Task: estimate the rev-vdW-DF2 result for an adlayer of atomic C on Al-terminated γ-TiAl(110) (1.37 nm² cell).
Answer: Φ at 0.7 adsorbates per nm² 4.26 eV and q_Bader per adsorbate (average, 0.7 nm⁻²) -2.17 e

Task: estimate the r2SCAN+rVV10 result for a full inhibitor layer of methanethiol (bound by MeSH → CH3S* + ½ H2) on bare Cu(111) (1.48 nm² cell, 6.1 molecules per nm²).
Answer: electron work function 3.33 eV

Task: estimate the rev-vdW-DF2 result for a layer of Cl atoms adsorbed on Sc/Si-terminated ScSi(010) (lattice constants c < a < b) (1.16 nm² cell) (remark: the program warned about an electronic state).
Answer: Φ at 0.9 adsorbates per nm² 3.40 eV, q_Bader per adsorbate (average, 0.9 nm⁻²) -0.77 e, Φ at 3.4 adsorbates per nm² 4.55 eV, q_Bader per adsorbate (average, 3.4 nm⁻²) -0.72 e, Φ at 5.2 adsorbates per nm² 5.29 eV and q_Bader per adsorbate (average, 5.2 nm⁻²) -0.70 e

Task: estimate the rev-vdW-DF2//r2SCAN+rVV10 result for O-covered cubic TaN(100) at a coverage of 1.3 O atoms/nm², starting from the clean surface (0.77 nm² cell) (remark: a rebuilt layer, which a real surface needn't reach; the starting surface has a lower form).
Answer: WF 4.31 eV and work function change upon surface modification 0.79 eV

Q: What does PBEsol on rescaled r2SCAN geometries give for a free-standing 0.74 nm thick (111) film of NiAl in Pm-3m (9 atomic layers, both faces Al-terminated, with 7.1 F atoms/nm² adsorbed in an ordered layer on the top face) (remark: this method missed its lab check on elements' work functions)?
A: The work function Φ averaged over both faces is 5.72 eV.

Q: What does rev-vdW-DF2 give for an overlayer of H atoms on hexagonal MoSi₂(101̄1) (Si termination) (1.07 nm² cell)?
A: The Φ at 11.2 adsorbates per nm² is 4.70 eV, the q_Bader per adsorbate (average, 11.2 nm⁻²) is -0.53 e, the Φ at 13.1 adsorbates per nm² is 4.79 eV, the q_Bader per adsorbate (average, 13.1 nm⁻²) is -0.56 e, the Φ at 15.0 adsorbates per nm² is 4.68 eV and the q_Bader per adsorbate (average, 15.0 nm⁻²) is -0.55 e.

Task: estimate the rev-vdW-DF2 result for Ru(0001) with an adlayer of N atoms (1.02 nm² cell).
Answer: Φ at 7.9 adsorbates per nm² 6.14 eV, q_Bader per adsorbate (average, 7.9 nm⁻²) -0.76 e, Φ at 9.8 adsorbates per nm² 6.36 eV, q_Bader per adsorbate (average, 9.8 nm⁻²) -0.73 e, Φ at 11.8 adsorbates per nm² 6.62 eV and q_Bader per adsorbate (average, 11.8 nm⁻²) -0.69 e

Q: What does r2SCAN+rVV10 give for H/Al(100) with 12.6 H atoms nm⁻² adsorbed on the originally clean surface (1.27 nm² cell) (remark: this method missed its lab check on level shifts)?
A: The WF is 4.25 eV and the work function change upon surface modification is -0.17 eV.

Q: What does r2SCAN give for a freestanding nanowire (growth direction [100], diameter 0.8 nm) of scandium trialuminide in Pm3̄m, #221 (12 atoms per repeat, as Al9Sc3) (remark: this method missed its lab check on elements' work functions)?
A: The Φ is 3.80 eV.

Task: estimate the rev-vdW-DF2 result for an adlayer of tmeda on Co/Si-terminated CoSi(100) (1.56 nm² cell, tmeda: tetramethylethylenediamine) (remark: lies above a mixture of thinner and denser layers in rev-vdW-DF2).
Answer: Φ at 1.9 adsorbates per nm² 3.16 eV and q_Bader per adsorbate (average, 1.9 nm⁻²) 0.02 e

Task: estimate the rev-vdW-DF2 result for an adlayer of IrCp on Si-terminated IrSi(011) (axes b < a < c) (1.57 nm² cell).
Answer: Φ at 4.4 adsorbates per nm² 3.68 eV and q_Bader per adsorbate (average, 4.4 nm⁻²) -0.51 e

Task: estimate the RPBE on rescaled r2SCAN geometries result for a free-standing 1.21 nm diameter [100] nanowire of Rh in Fm-3m (32 atoms per repeat) (remark: this method missed its lab check on elements' work functions).
Answer: Φ 4.40 eV

Q: What does r2SCAN+rVV10 give for a rearranged form of bare C54-TiSi2(001), after adsorbing 23.0 H per nm² (1.57 nm² cell) (remark: a rebuilt layer, which a real surface needn't reach)?
A: The WF is 4.12 eV and the work function change upon surface modification is -0.38 eV.

Task: estimate the rev-vdW-DF2 result for (CH₃)₃CN adlayer on the Mo(110) surface (1.12 nm² cell).
Answer: Φ at 3.6 adsorbates per nm² 3.25 eV and q_Bader per adsorbate (average, 3.6 nm⁻²) -0.97 e

Task: estimate the rev-vdW-DF2 result for AlCl overlayer on IrAl(110) with both Al and Ir exposed (1.02 nm² cell).
Answer: Φ at 1.0 adsorbates per nm² 5.47 eV, q_Bader per adsorbate (average, 1.0 nm⁻²) 1.12 e, Φ at 2.9 adsorbates per nm² 5.78 eV, q_Bader per adsorbate (average, 2.9 nm⁻²) 1.12 e, Φ at 3.9 adsorbates per nm² 5.89 eV and q_Bader per adsorbate (average, 3.9 nm⁻²) 1.12 e

Q: What does PBEsol on rescaled r2SCAN geometries give for a freestanding 1.11-nm-thick (0001)-oriented thin film of molybdenum phosphide in P6̄m2, #187 (7 atomic layers, both faces Mo-terminated, with 5.5 O atoms/nm² adsorbed in an ordered layer on the top face) (remark: this method missed its lab check on elements' work functions)?
A: The work function Φ averaged over both faces is 4.51 eV.

Task: estimate the RPBE//r2SCAN+rVV10 result for initially bare Pd(111), after adsorbing 15.3 H per nm² (0.79 nm² cell) (remark: its electronic state is in doubt; r2SCAN+rVV10 missed its lab check on level shifts; r2SCAN+rVV10's magnetism here may be an artefact).
Answer: WF 5.17 eV and work function change upon surface modification 0.14 eV

Task: estimate the r2SCAN result for a freestanding 0.45-nm-thick (112)-oriented thin film of tantalum arsenide in I4₁md, #109 (4 atomic layers, unlike faces with the top one Ta-terminated) (remark: this method missed its lab check on elements' work functions; counted from a Fermi level inside its gap).
Answer: work function Φ averaged over both faces 4.51 eV

Task: estimate the rev-vdW-DF2 result for CHC adlayer on the Ir(111) surface (1.03 nm² cell).
Answer: Φ at 1.0 adsorbates per nm² 5.37 eV, q_Bader per adsorbate (average, 1.0 nm⁻²) -0.43 e, Φ at 1.9 adsorbates per nm² 5.01 eV, q_Bader per adsorbate (average, 1.9 nm⁻²) -0.46 e, Φ at 2.9 adsorbates per nm² 4.70 eV and q_Bader per adsorbate (average, 2.9 nm⁻²) -0.46 e

Q: What does r2SCAN+rVV10 give for an epitaxial Os film lattice-matched in plane to the bare MgO(100) substrate (2 monolayers)?
A: The electron work function is 5.19 eV, the shortest distance between the first layer and substrate O atoms is 2.22 angstrom, the average Bader charge of the first-layer atoms is -0.16 e, the magnitude of the Hirshfeld spin population N↑ − N↓ per atom in the top layer is 0.83 μB and the top-layer d-band centroid relative to the Fermi energy is -1.62 eV.

Task: estimate the r2SCAN+rVV10 result for a full inhibitor layer of bis(dimethylamino)dimethylsilane (bound by SiMe2(NMe2)2 + H* → SiC4H12N* + C2H7N) on TiN(111) with θ(O) = 1 at the next N sites and θ(H) = 1/3 on top of the O (1.62 nm² cell, 1.8 molecules per nm²) (remark: sensitive to the site; some protons have moved; this layer may not form).
Answer: electron work function 2.38 eV

Task: estimate the r2SCAN+rVV10 result for initially bare CoSi2(111), ending in a Si-Co-Si trilayer, after adsorbing 24.6 H per nm² (1.10 nm² cell) (remark: a rebuilt layer, which a real surface needn't reach).
Answer: WF 4.66 eV and work function change upon surface modification -0.68 eV

Q: What does r2SCAN+rVV10 give for pseudomorphic Au on 1L-WS₂ (1 monolayer)?
A: The electron work function is 6.10 eV, the shortest distance between the first layer and substrate S atoms is 2.78 angstrom, the average Bader charge of the first-layer atoms is 0.00 e, the magnitude of the Hirshfeld spin population N↑ − N↓ per atom in the top layer is 0.00 μB and the top-layer d-band centroid relative to the Fermi energy is -2.47 eV.

Q: What does rev-vdW-DF2 give for CHC/Al₃Ta(110) adlayer system with Al termination (1.4 nm² cell) (remark: the surface itself rearranges; may be far too high, as forms that rebuild the surface were set aside)?
A: The Φ at 10.8 adsorbates per nm² is 3.13 eV and the q_Bader per adsorbate (average, 10.8 nm⁻²) is -1.75 e.